DFT results

Calculations on the reaction MoO2Cl2 → MoO2Cl* + Cl* (dissociative adsorption) on Cu(111) surface, no adsorbates or surface termination groups (0.88 nm² surface cell) with rev-vdW-DF2//r2SCAN+rVV10 (remark: not checked against measurements) yield an E_ads of the unreacted molecule (negative = bound) of -0.87 eV, an overall reaction energy, from the separated reactants to the product of -1.16 eV and a reaction energy relative to the separated reactants, product at the best site found of -1.23 eV.
Calculations on oxygen vacancy (V_O) close to the interface between amorphous HfO2 and amorphous Al2O3 (0.1 Å into the amorphous Al2O3 from interface 1, total charge +2, reaction: H in the O vacancy + H on a nearby anion → the vacancy + H2) with HSE06 + transition-state theory with a kT/h prefactor (remark: one path at one site in one model; not checked against measurements) yield an order of magnitude, log10(k/s⁻¹), of the forward rate with zero-point vibrational energy correction at 125 °C of 4.2, an order of magnitude, log10(k/s⁻¹), of the forward rate with zero-point vibrational energy correction at 400 °C of 8.0, a base-10 logarithm of the reverse rate constant (s⁻¹) including zero-point energy at 125 °C of -1.0 and a base-10 logarithm of the reverse rate constant (s⁻¹) including zero-point energy at 400 °C of 4.9.
With r2SCAN+rVV10, we obtain for a 2-atom Co cluster on monolayer h-BN (unreacted with the surface) (remark: this method missed its lab check) an energy of the heaped or upright form less the flat-lying form of -0.42 eV.
Calculations on the etch step (*O)2SiF(OH) + HF(g) + H2O(g) → (*O)SiF2(OH) + *OH + H2O(g) (HF breaking the Si-O back bond, with H2O as the proton's relay) on α-quartz SiO2(0001) with 9.7 geminal silanols per nm² (1.44 nm² cell) with RPBE//r2SCAN+rVV10 (remark: not checked against measurements; a better way to the gas may need less) yield a desorption energy (E_des) of the gas-phase product of 0.14 eV.
Calculations on the gas-phase dissociative electron attachment e⁻ + Hf(tBu)(OMe)3 → Hf(OMe)3 + tBu⁻ with ωB97M-V//ωB97X-D3(BJ) (remark: not checked against measurements) yield a thermochemical threshold at 0 K of 3.08 eV.
Calculations on trisilylamine adsorbed on Si(100)-(2×1), with one Cl on each dimer atom (molecular adsorbate, areal density 0.85 nm⁻²) with RPBE-D3//r2SCAN+rVV10 (remark: not checked against measurements) yield an energy of adsorption, negative when adsorption is favorable of -0.33 eV.
Calculations on Ti replacing Ge at the coherent twin interface with (111) twin plane in cubic germanium in Fd-3m, cubic (0 charge state, referenced to the corresponding site in the bulk) with HSE06 on r2SCAN geometries (VASP) (remark: not checked against measurements) yield an E_site at d = 1.2 Å from the fault center (hexagonal layer) of -0.093 eV and an E_site at d = 2.1 Å from the fault center (cubic layer) of -0.051 eV.
Calculations on a CsCl-structured polycrystalline NiAl metallization line with a 1 nm insulating liner (trench twice as deep as wide, 295 K, diffuse walls, no grain boundaries) with LAK + a Boltzmann-Landauer line model (remark: not checked against measurements; some of the line model's inputs missed their lab checks) yield a line resistance per unit length at 12 nm trench width of 520 Ω/μm.
Calculations on Cu on Ge's site in Ge4Se3S in P-1 (an ordered alloy, on the 2i site with 1 S + 2 Se neighbours at a mean 2.53 Å) with r2SCAN+rVV10 with HSE06 band edges (remark: less sure for a partly filled d or f shell; a charge may not be stable; this method missed its lab check) yield a charge-state transition level (1-/3-) referenced to the VBM of 1.41 eV and a charge-state transition level (1-/3-) under the CBM of 0.05 eV.
With optB86b-vdW on r2SCAN geometries, we obtain for an interstitial aluminum atom in tetragonal Nb4N3 in I4/mmm, tetragonal (remark: not checked against measurements) an E_sol(Al) vs. bulk Al of 4.66 eV.
With RPBE//rev-vdW-DF2, we obtain for the elementary step SiCl2F2* + * → SiClF2* + Cl* on Mo3Si(110) with Si termination (remark: DFT didn't follow the whole path; the reactant is unbound in this method, so this means little) an ETS − EIS, with the adsorbed reactant as initial state of 0.65 eV.
With DFT (r2SCAN), we obtain for an O atom (bonded to 3 In and 1 Ga; 3.20 Å from the defect) at an O vacancy (charge 0; the missing O was bonded to 3 In and 1 Ga; nearest metals Ga at 1.5 Å, In at 1.8 Å, In at 2.4 Å, In at 3.3 Å and Ga at 3.3 Å) in amorphous indium-gallium oxide (3:1 In:Ga) (remark: such values missed their lab check; a learned potential made the glass) a C_Q(¹⁷O) of 2.79 MHz and a quadrupolar asymmetry parameter ηQ of 0.74.